BiSbTe3 (P2/m, #10), Pd substituting for Bi, ordered alloy, chemical potentials referenced to the elemental phases by r²SCAN+rVV10 with HSE06 band edges (remark: an unsure finite-size correction; not checked against measurements) -> formation energy with Fermi level in mid gap 0.76 eV, most stable charge with Fermi level in mid gap -1 e